* Ag$_{6}$Ga$_{8}$In (R$\bar{3}$), Ga$_{Ag}^{0}$ defect, 30-atom cell: TM electronic DOS in a window of about ±0.4 eV centered on the Fermi energy 0.298 states/eV per atom
* (110)-oriented Cu$_{2}$O$_{3}$Si surface (Cmc2$_{1}$), 14.0 Å film: HSE06 surface energy σ 0.52 J m⁻²
* Mg$_{3}$O$_{8}$Sn$_{5}$ (Cmm2), 2D form, 2 layers: HLE17 (remark: doubtful) ionization potential 5.73 eV
* gurimite (barium orthovanadate), Ir$_{V}$ defect, 1 in 8: MS-PBEl (remark: doubtful: it includes the strain energy of another functional's geometry) energy of substitution 8.88 eV
* Ag2TlAsS4 (I222), (010) surface, 16.9 Å film: PBEsol (remark: doubtful: the cells may differ in a second way, such as a distortion that only some of them made, so their differences needn't come from the stated change) computed direct gap E$_{g}$,dir 0.907 eV
* HfSe$_{4}$Te$_{2}$VZr (P1): r2SCAN+D3(BJ) total magnetic moment per atom 0.14 Bohr magnetons per atom
* Ce$_{2}$CuGa$_{3}$Pd$_{4}$ (P$\bar{4}$m2): PBEsol electronic DOS in a window of about ±0.4 eV centered on the Fermi energy 1.947 states/eV per atom, spin polarization near E$_{F}$ 43.70 %, largest local magnetic moment (spin contribution) 0.595 Bohr magnetons
* Cd$_{3}$Se$_{8}$Zn (R$\bar{3}$): PBEsol polycrystalline longitudinal elastic wave velocity v$_{l}$ 3.809 km/s, v$_{t}$ (polycrystal) 1.872 km/s, Debye temperature (elastic) 220.0 K
* Ag$_{3}$Ba$_{5}$ (P6$_{3}$/mcm), Ca$_{Ba}$ defect (14-fold site), 1 in 20: AM05 (remark: doubtful: it includes the strain energy of another functional's geometry) energy of substitution -0.03 eV
* Sn8Si7C (Cm): r2SCAN computed E$_{LUMO}$ − E$_{HOMO}$ 0.000 eV
* LiSrCrF6 (P312), neutral Sr interstitial, 27-atom cell: MS-B86bl net spin magnetic moment per cell 11 Bohr magnetons, largest local magnetic moment (spin contribution) 3.742 Bohr magnetons
* HfTiZr2Co2Si4 (C222): r2SCAN bulk modulus 145 GPa
* Zr2FeSi2 (C2/m), (010) surface, 3.9 Å film: r2SCAN (remark: doubtful: the cells may be in different spin or electronic states, so their differences needn't come from the stated change) surface energy σ 2.49 J m⁻²
* Br$_{2}$Cl$_{3}$Cs$_{2}$Hg$_{2}$I (Pm): PBEsol volume 40.3 Å3/atom
* iron arsenide (FeAs), thin (001)-oriented layer, about 9 Å thick: r2SCAN (remark: not the ground state; doubtful) E$_{vac}$ − E$_{F}$ 4.92 eV
* (100)-oriented BaEu$_{2}$NiO$_{5}$ surface (Immm), 3.8 Å film: PBEsol total magnetic moment per atom 1.56 Bohr magnetons per atom